We ran PBEsol on HSE06 geometries on the V_N–Si_N center in β-trisilicon tetranitride (charge -1, spin 1/2, on the N site with 3 Si at a mean 1.74 Å and the N site with 3 Si at a mean 1.74 Å, about C1 symmetry, nucleus: Si with 3 N at 1.75 to 1.77 Å, with the most spin) (remark: this charge is never the stable one) and found that its spin-up minus spin-down electron count in the atom's Voronoi cell is 0.342 electrons.
When Al on Si's site next to Au on Si's site in diamond cubic Si (space group Fd-3m) (charge -1, spin 1/2, about Cs symmetry, nucleus: Au with 3 Si at 2.36 to 2.40 Å and 1 Al at 2.53 Å, part of the defect, 2.4 Å from the atom with the most spin) is calculated with PBEsol on HSE06 geometries, the spin-up minus spin-down electron count in the atom's Voronoi cell is 0.142 electrons.
When the In_i defect in cubic indium monophosphide (space group F-43m, cubic) (charge +2, spin 1/2, about Td symmetry, nucleus: P with 4 In at 2.55 Å, 10.55 Å from the atom with the most spin, mean of 12 alike) is calculated with PBEsol on HSE06 geometries, the spin-up minus spin-down electron count in the atom's Voronoi cell is 0.004 electrons.
We ran r2SCAN on HSE06 geometries on B on Si's site next to interstitial H in Si2N2O (space group Cmc21) (charge -1, spin 1/2, about C1 symmetry, nucleus: Si with 1 O at 1.64 Å and 3 N at 1.71 to 1.74 Å, 2.82 Å from the atom with the most spin) (remark: this charge is never the stable one) and found that its spin-up minus spin-down electron count in the atom's Voronoi cell is -0.001 electrons.